First-principles data

| Formula | Space group | System | Method | Result |
|---|---|---|---|---|
| Co2GeSi | P21 | (100)-oriented surface, thickness t = 9.1 Å | PET-OMat-S (machine-learned potential) | surface energy 1.41 J/m2 |
| Al6AsP5 | Cm | - | GFN1-xTB (tight binding) | highest zone-centre vibration of the computed cell 393.6 cm⁻¹; energy of mixing from AlP and AlAs in the F-43m structure -16.87 meV/atom |